DFT results

Calculations on Sr2CuO4 in #139 with r²SCAN (remark: doubtful) yield a N(E) within ~0.2 eV of EF of 0.239 states/eV per atom.

Calculations on the (111) surface plane of fluorite-type nickel disilicide (15.6-Å-thick slab) with PBEsol yield a N(E) within ~0.2 eV of EF of 0.317 states/eV per atom.

Calculations on a (110) film of NbRh (about 8 Å thick) with LDA yield a N(E) within ~0.2 eV of EF of 1.159 states/eV per atom.

Calculations on HfPtSi2 in #26 with LDA yield a N(E) within ~0.2 eV of EF of 0.472 states/eV per atom.

Calculations on the (10-10) surface plane of Cd3SSe2 in #164 (10.2-Å-thick slab) with optB88-vdW yield a N(E) within ~0.2 eV of EF of 0.071 states/eV per atom.

Calculations on the (100) surface plane of Ta2Mo2CN in #119 (6.5-Å-thick slab) with PBEsol yield a N(E) within ~0.2 eV of EF of 0.763 states/eV per atom.

With PBE+D3(BJ)+SOC, we obtain for the (001) surface of Cd in Fm-3m (6.8 Å film) (remark: doubtful) a N(E) within ~0.2 eV of EF of 0.404 states/eV per atom.

With rVV10, we obtain for the (110) surface of TiTaRu2 in P4/mmm (8.7 Å film) (remark: doubtful) a N(E) within ~0.2 eV of EF of 0.740 states/eV per atom.

Calculations on the (100) surface plane of HfTiN in #31 (4.7-Å-thick slab) with PBE yield a N(E) within ~0.2 eV of EF of 1.020 states/eV per atom.

Calculations on the (111) surface of AuSn2 in Fm-3m (3.9 Å film) with r2SCAN+SOC yield a N(E) within ~0.2 eV of EF of 0.542 states/eV per atom.

With r²SCAN, we obtain for the (100) surface plane of PtNiAl2 in #139 (4.1-Å-thick slab) a N(E) within ~0.2 eV of EF of 0.524 states/eV per atom.

Calculations on the (0001) surface plane of osmium in #194 (13.0-Å-thick slab) with r²SCAN yield a N(E) within ~0.2 eV of EF of 0.646 states/eV per atom.

With RPBE, we obtain for C54 titanium disilicide a N(E) within ~0.2 eV of EF of 0.361 states/eV per atom.

With LDA, we obtain for a sheet of HfTaSe4 in P2/m (2 layers) (remark: doubtful) a N(E) within ~0.2 eV of EF of 0.360 states/eV per atom.

With PBE, we obtain for the (010) surface of ZrTi2N3 in Immm (4.4 Å film) a N(E) within ~0.2 eV of EF of 0.544 states/eV per atom.

Calculations on the (001) surface plane of nickel monosilicide in #59 (9.4-Å-thick slab) with PBEsol yield a N(E) within ~0.2 eV of EF of 0.478 states/eV per atom.

With r²SCAN, we obtain for PtPd5Si3 in #38 a N(E) within ~0.2 eV of EF of 0.196 states/eV per atom.

Calculations on the (111) surface plane of fcc copper (16.8-Å-thick slab) with PW91 yield a N(E) within ~0.2 eV of EF of 0.318 states/eV per atom.

Calculations on SnGe in #186 with LDA (remark: doubtful) yield a N(E) within ~0.2 eV of EF of 0.041 states/eV per atom.

With rev-vdW-DF2, we obtain for the (001) surface plane of PtSn4 in #68 (6.4-Å-thick slab) (remark: doubtful) a N(E) within ~0.2 eV of EF of 0.496 states/eV per atom.

With PBE, we obtain for the (100) surface plane of AgCu2Sn in #31 (4.4-Å-thick slab) a N(E) within ~0.2 eV of EF of 0.418 states/eV per atom.

Calculations on the (010) surface plane of TaNbP2 in #25 (14.9-Å-thick slab) with PBEsol yield a N(E) within ~0.2 eV of EF of 0.381 states/eV per atom.

Calculations on the (100) surface plane of W2MoSi6 in #12 (11.7-Å-thick slab) with PBEsol yield a N(E) within ~0.2 eV of EF of 0.459 states/eV per atom.

Calculations on a two-dimensional crystal of VSSe in #156 (3-layer slab) with LDA yield a N(E) within ~0.2 eV of EF of 0.749 states/eV per atom.